{"formula": "hydroxylated α-Al2O3(0001), with 15.3 bridging OH per nm²", "case": "band of the O-H stretch of OH bonded to two Al (the lower in wavenumber of 2 such; 7 modes per cell), 1.4 nm² cell", "xc": "r2SCAN+rVV10", "mean length of the stretching bonds [Å]": 0.961, "Cartesian force constant between the bond's two atoms (along the bond) [eV/Å²]": 49.2}
{"formula": "cyclo-CH2CH2CH2CH2CH2CH2CHCH adsorbed on the Al/Ir-terminated IrAl(110) surface", "xc": "rev-vdW-DF2", "shortest bond from adsorbate C to surface Ir [Å]": 2.23, "longest C-C bond length within the adsorbate [Å]": 1.54}
{"formula": "amorphous In-Ga-Zn-O (In:Ga:Zn = 3:1:1)", "case": "O atom (of those within 4 Å) whose 1s level changes most at an O vacancy (charge 0)", "xc": "r2SCAN with half a core hole", "remark": "such values missed their lab check; a learned potential made the glass; some sites may ionize in a larger cell; some sites include a lasting rearrangement of the glass", "shift of the centroid of the O K-edge absorption (relative to the same atom without the defect, mean over 16 sites) [eV]": -0.16, "shift of the centroid of the O K-edge absorption (relative to the same atom without the defect, lowest of 16 sites) [eV]": -0.70, "shift of the centroid of the O K-edge absorption (relative to the same atom without the defect, highest of 16 sites) [eV]": 0.24, "scatter (1σ) of the shift of the centroid of the O K-edge absorption (over 16 sites) [eV]": 0.26, "shift of the centroid of the O K-edge absorption (relative to the same atom without the defect, mean over the 3 sites where it's bonded to 3 In) [eV]": -0.24, "shift of the centroid of the O K-edge absorption (relative to the same atom without the defect, mean over the 3 sites where it's bonded to 3 In and 1 Ga) [eV]": -0.44}
{"formula": "Ta(HN(CH3)2)(N(CH3)2)N adsorbed on N-terminated ε-TaN(10-11)", "xc": "optB88-vdW//rev-vdW-DF2", "remark": "the same calculation in rev-vdW-DF2 missed its lab check", "formation energy (against Ta(s), CH4(g), NH3(g) and H2(g)) [eV]": -0.83}
{"formula": "amorphous In-Ga-Zn-O (In:Ga:Zn = 5:1:3)", "case": "In atom (bonded to 5 O; 3.83 Å from the defect) at an O vacancy (charge +2; the missing O was bonded to 1 Ga and 2 Zn; nearest metals Zn at 2.4 Å, Zn at 2.5 Å, Ga at 2.7 Å, In at 2.9 Å and Ga at 3.4 Å)", "xc": "HSE06 on r2SCAN geometries", "remark": "such values missed their lab check, which had only other elements; a learned potential made the glass; the sign means little, as η is near 1", "quadrupole coupling C_Q of ¹¹⁵In [MHz]": -250}
{"formula": "amorphous sp²-bonded BN", "case": "reaction B-N + H2 → B-H + H-N of one molecule with one B-N bond, at one 1.48 Å bond picked for a low transition state, with the attacked B bonded to 3 N, and the leaving N to 3 B at angles of 102° and 143° to the bond", "xc": "transition-state theory on r2SCAN+rVV10", "remark": "not checked against measurements; the glass is a bond-switching model; may be several orders of magnitude too high; the highest of 3 saddles; the H passes by way of another atom; no tunnelling or back reaction", "log10 of the rate constant in s⁻¹ (once the molecule is beside the bond, 25 °C)": 3.4, "log10 of the rate per bond in s⁻¹ (in equilibrium with the gas at 1 bar, 25 °C)": 2.0}
{"formula": "the reaction CH2C(CH)CH2* → CH2C(C)CH2* + H* on Si-terminated tetragonal MoSi2(112)", "xc": "rev-vdW-DF2", "remark": "this method missed its lab check", "activation barrier from the adsorbed reactant [eV]": 1.25}
{"formula": "hydroxylated monoclinic ZrO2(-111), with 4.5 bridging OH per nm²", "case": "Mo atom (bonded to 6 C) of intact adsorbed Mo(CO)6, coverage 0.75 per nm²", "xc": "r2SCAN+rVV10", "shortest bond length Mo-C [Å]": 2.02, "longest bond length Mo-C [Å]": 2.07, "height above the adsorbate-free surface's top heavy atom [Å]": 3.4}
{"formula": "initially bare W(110), then modified (added Cl: 3.5 per nm²)", "case": "recoil ejection of Cl from the surface, kick along the outward normal to the Cl atom, which has 3 Cl-W bonds to the surface and is outermost, 0.85 nm² cell at 0 K, one trajectory after a recoil of 4.479 eV", "xc": "r2SCAN molecular dynamics", "gain in potential energy (at 10.5 fs) [eV]": 0.62, "gain in potential energy (at 23.09 fs) [eV]": 1.65, "gain in potential energy (at 38.09 fs) [eV]": 2.51, "gain in potential energy (at 53.08 fs) [eV]": 3.04, "gain in potential energy (at 74.73 fs) [eV]": 3.46, "gain in potential energy (at 100.21 fs) [eV]": 3.67}
{"formula": "gas-phase bond fission of TeHCl yielding TeH + Cl", "xc": "ωB97M-V//ωB97X-D3(BJ)", "remark": "not checked against measurements", "bond dissociation energy at 0 K [eV]": 2.46}
{"formula": "a-Si4O5N2", "case": "reaction Si-N + HF → Si-F + H-N of one molecule with one Si-N bond, at one 1.73 Å bond picked as typical, with the attacked Si bonded to 2 O and 2 N, and the leaving N to 3 Si at angles of 107° and 129° to the bond", "xc": "r2SCAN+rVV10", "remark": "a learned potential made the glass; the attacked bond doesn't fully break", "zero-point correction to the transition-state energy (relative to the free gas and the empty glass) [eV]": -0.01, "zero-point correction to the reaction energy (from the free gas and the empty glass) [eV]": 0.13}
{"formula": "boron-doped wurtzite AlN (12.5% of cation sites)", "case": "stress-free, one quasi-random Al42B6N48 cell", "xc": "r2SCAN+rVV10", "mean Born effective charge of Al (perpendicular to c) [e]": 2.53, "mean Born effective charge of Al (along c) [e]": 2.70, "mean Born effective charge of B (perpendicular to c) [e]": 2.32, "mean Born effective charge of B (along c) [e]": 2.33, "mean Born effective charge of N (perpendicular to c) [e]": -2.51, "mean Born effective charge of N (along c) [e]": -2.66}
{"formula": "monoclinic HfO2", "case": "Os on the Hf site, net spin 2 μB at charge +2 and 3 μB at charge +1", "xc": "r2SCAN", "remark": "a lower electronic state was found; the host also self-traps holes; such energies were too low in their lab check", "vertical photoionization energy (hole release from charge +2) [eV]": 2.38}
{"formula": "conversion of surface-bound cyclo[C(C)CHCHCHCH] to cyclo[C(C)CCHCHCH] by O adatoms, with OH* as co-product, on Rh(211)", "xc": "harmonic transition-state theory on rev-vdW-DF2", "remark": "this method missed its lab check on barriers", "log10 of the forward rate constant in s⁻¹ (200 °C, per site at unit coverages)": -1.1, "log10 of the forward rate constant in s⁻¹ (300 °C, per site at unit coverages)": 1.3, "log10 of the forward rate constant in s⁻¹ (400 °C, per site at unit coverages)": 3.0, "log10 of the backward rate constant in s⁻¹ (300 °C, per site at unit coverages)": 2.3}
{"formula": "AlCTa2", "sg": "P63/mmc", "case": "Co on the Ta site", "xc": "PBEsol on r2SCAN geometries", "remark": "not checked against measurements", "solution energy (against bulk Co and bulk Ta) [eV]": 2.22}
{"formula": "Al3Ni5", "sg": "Cmmm", "case": "Ni interstitial, with the a axis shorter than b", "xc": "r2SCAN + transition-state theory with r2SCAN vibrations", "remark": "this method missed its lab check on diffusion in compounds", "log10 of the defect's own diffusion coefficient in cm²/s at 300 °C (along b)": -6.1}
{"formula": "a-InGaZnO4 cooled at a rate of 270 × 10¹² K/s", "case": "O atom (bonded to 2 In and 2 Ga; 2.54 Å from the defect) at an O vacancy holding one H (charge +1; as H on metal; the missing O was bonded to 2 In and 2 Ga; nearest metals Ga at 1.9 Å, In at 2.2 Å, Ga at 2.6 Å, In at 2.8 Å and In at 3.5 Å)", "xc": "HSE06 on r2SCAN geometries", "remark": "such values missed their lab check; a learned potential made the glass", "quadrupole coupling C_Q of ¹⁷O [MHz]": 1.76}
{"formula": "gas-phase reaction AlHBr2 → AlBr + HBr", "xc": "optB88-vdW//PBE0-D3(BJ)", "remark": "the same calculation in ωB97M-V missed its lab check on main-group barriers", "activation enthalpy at 298 K (one step) [kJ/mol]": 226.4}
{"formula": "bare C54-TiSi2(001)", "case": "reaction Mo(cht)(CO)3 → Mo(cht)(CO)2* + CO* (Mo(cht)(CO)3 = tricarbonyl(cycloheptatriene)molybdenum), 1.57 nm² cell", "xc": "r2SCAN+rVV10", "remark": "a structure isn't fully relaxed; other bonds change too; the slab has a lower form", "Mo-C distance at the transition state (a bond that the reaction breaks) [Å]": 2.23, "lower bound on the transition state's imaginary frequency [cm-1]": 324}
{"formula": "hydrogen-free a-SiOC containing 9 at.% carbon (Si42C10O64 cell)", "case": "one Cl2 molecule, at one cell's lowest site, centred 3.28 Å from the nearest atom of the undisturbed glass, closest contact Cl to O 2.73 Å", "xc": "r2SCAN on r2SCAN+rVV10 geometries", "remark": "not checked against measurements; the glass is a bond-switching model; for the intact gas, which may also react with the glass", "solution energy (from the free gas, negative if bound) [eV]": -0.24}
{"formula": "O_i defect in an MIM stack, W(110)/a-Al2O3/W(110)", "case": "1.5 Å from the electrode's outer plane at interface 2, 8.8×10¹³ per cm²", "xc": "HSE06", "remark": "one site in one model; not checked against measurements", "formation energy at the electrode's Fermi level (against O2 molecules) [eV]": -4.08}
{"formula": "SiOCH, modeled as methylated amorphous SiO2 with 2.8 Si-CH3 and 1.4 OH per nm²", "case": "SiH2I2 adsorbed, 1.45 nm² cell, gas at 10 Pa", "xc": "transition-state theory on rev-vdW-DF2//r2SCAN+rVV10", "remark": "not checked against measurements; one patch of a glass that a learned potential made; the slab may have a lower form", "log10 of the equilibrium fractional coverage by the intact molecule, ignoring reactions (250 °C)": -8.6}
{"formula": "Ru(0001), with a quarter layer of O in hcp hollows (2×2)", "case": "N atom (bonded to H, C and N) of intact adsorbed benzotriazole, coverage 0.99 per nm²", "xc": "r2SCAN+rVV10", "bond length N-H [Å]": 1.01, "bond length N-C [Å]": 1.36, "bond length N-N [Å]": 1.37, "height above the adsorbate-free surface's top heavy atom [Å]": 1.9}
{"formula": "amorphous gallium zinc oxide (Ga:Zn = 1:2 in atomic ratio) with interstitial hydrogen", "case": "charge -1, as a hydroxyl whose O is bonded to Zn at 1.93 Å, Zn at 1.97 Å, with the next O 1.97 Å from H", "xc": "r2SCAN", "remark": "a learned potential made the glass; this method's wavenumbers just missed their lab check", "harmonic O-H stretch wavenumber [cm-1]": 3583, "O-H bond length [Å]": 0.971, "Bader charge of H [e]": 0.58}
{"formula": "gas-phase reaction between MoO2I2 and CH3OH yielding the addition product MoO(CH3O)(OH)I2", "xc": "PW6B95-D3(BJ)//ωB97X-D3(BJ)", "remark": "not checked against measurements", "activation enthalpy at 298 K (from separated reactants, singlet path) [kJ/mol]": 65.0}
{"formula": "gas-phase dissociative ionization e⁻ + YMe2(OH) → YMe(OH)⁺ + CH3 + 2 e⁻", "xc": "PBE0-D3(BJ)//ωB97X-D3(BJ)", "remark": "not checked against measurements", "thermochemical threshold energy at 0 K [eV]": 8.32}
{"formula": "an extra Li atom in porous organosilicate glass (SiCOH) with two methyl groups to three Si", "case": "Fermi level at mid-gap", "xc": "HSE06 on r2SCAN geometries", "remark": "not checked against measurements; the glass is a bond-switching model", "most stable charge state [e]": 1}
{"formula": "first intermediate in the aqueous oxidation of the Ge-Si bond of GeHF2-SiH3 (a cluster model of SiGe) by H2O2", "case": "3 further explicit waters, etchant at 1 mol/L, multistep oxidation; at this point: with the bond whole", "xc": "ωB97M-V/SMD//B3LYP-D4", "Ge-Si Wiberg bond order (bond to the leaving group)": 0.51, "intrinsic atomic orbital charge on the central Ge [e]": 0.81, "intrinsic atomic orbital charge on the leaving Si [e]": 0.78}
{"formula": "reactant-side complex on the gas-phase abstraction pathway from WO2Cl2 + H to WO2Cl + HCl", "case": "doublet", "xc": "ωB97M-V//ωB97X-D3(BJ)", "remark": "not checked against measurements; strong spin-orbit coupling is left out", "enthalpy at 298 K relative to the separated reactants [kJ/mol]": 2.4}
{"formula": "amorphous In-Ga-Zn-O (In:Ga:Zn = 1:1:2)", "case": "O atom (of those within 4 Å) whose 1s level changes most at an O vacancy (charge 0)", "xc": "r2SCAN with a full core hole", "remark": "such values missed their lab check; a learned potential made the glass; some sites may ionize in a larger cell; some sites aren't minima in HSE06; some sites include a lasting rearrangement of the glass", "centroid of the O K-edge absorption (over 528 to 548 eV, with 1 eV broadening, calibrated to ZnO's measured peak, highest of 16 sites) [eV]": 538.84, "scatter (1σ) of the centroid of the O K-edge absorption (over 16 sites) [eV]": 0.21, "shift of the onset of the O K-edge absorption (relative to the same atom without the defect, mean over 16 sites) [eV]": -0.12, "shift of the onset of the O K-edge absorption (relative to the same atom without the defect, lowest of 16 sites) [eV]": -0.74, "shift of the onset of the O K-edge absorption (relative to the same atom without the defect, highest of 16 sites) [eV]": 0.80, "scatter (1σ) of the shift of the onset of the O K-edge absorption (over 16 sites) [eV]": 0.45}
{"formula": "gaseous RhCp(CO)(NCMe)", "case": "name: (acetonitrile)(carbonyl)(cyclopentadienyl)rhodium", "xc": "binary-encounter-Bethe (BEB) theory on Hartree-Fock orbitals with an ωB97M-V threshold", "remark": "not checked against measurements; Hartree-Fock's electronic state may differ from DFT's", "peak total electron-impact ionization cross section [Å²]": 25.8, "electron energy at the peak of the ionization cross section [eV]": 78}
{"formula": "zinc-blende GaAs", "sg": "F-43m", "case": "vacancy of Ga, net spin 2 μB at charge -1 and 1 μB at charge -2", "xc": "HSE06", "transition level above valence band (-1/-2) [eV]": 0.50, "transition level below conduction band (-1/-2) [eV]": 0.85}